Calculated properties

formula; space group; system; method; frequency ω at which the normalized cumulative κ_L of 100 nm grains reaches 50% [1/cm]; frequency ω at which the normalized cumulative κ_L of 100 nm grains reaches 90% [1/cm]
rhombohedral Ba1 Mg1 O8 S2; R-3, rhombohedral; evaluated at temperature T = 300 K; r²SCAN; 77; 192
CaCu3Fe2Sb2O12; Pn-3; at 600 K; r²SCAN+U; 84; 205
MgHgSe2; P1; at 300 K; r²SCAN+rVV10; 44; 111
orthorhombic magnesium chromate (MgCrO4); Cmcm, orthorhombic; evaluated at temperature T = 600 K; r²SCAN; 110; 269
monoclinic O7 Sc2 Ti2; C2/m, monoclinic; evaluated at temperature T = 300 K; r²SCAN; 94; 347
trigonal Ag2 Al1 Fe1 O4; P-3m1, trigonal; evaluated at temperature T = 300 K; r²SCAN+U; 126; 332
orthorhombic Bi1 Cl1 O3 Se1; Pnma, orthorhombic; evaluated at temperature T = 300 K; r²SCAN; 41; 280
monoclinic O6 Pt1 Ru1 Sr2; C2/m, monoclinic; evaluated at temperature T = 300 K; r²SCAN; 68; 189
rhombohedral B1 Cl2 O3 Rb1 Zn2; R32, rhombohedral; evaluated at temperature T = 300 K; r²SCAN; 54; 170
rhombohedral B2 K2 O6 Zr1; R-3m, rhombohedral; evaluated at temperature T = 600 K; r²SCAN; 84; 273
rhombohedral Co5 O8 Rh1; R-3m, rhombohedral; evaluated at temperature T = 300 K; r²SCAN+U; 131; 303
alpha-NaCuPO4; -; evaluated at temperature T = 300 K; r²SCAN; 60; 195
orthorhombic Ga1 Mg1 O4 Rh1; Imma, orthorhombic; evaluated at temperature T = 600 K; r²SCAN; 121; 270
orthorhombic Ba4 Se1 Te3; Pmmm, orthorhombic; evaluated at temperature T = 600 K; r²SCAN+rVV10; 47; 82
tetragonal Hg2 Si1 Te4; I-4, tetragonal; evaluated at temperature T = 300 K; r²SCAN+rVV10; 23; 45
rhombohedral Ca1 In2 O6 Ti1; R3, rhombohedral; evaluated at temperature T = 300 K; r²SCAN; 77; 205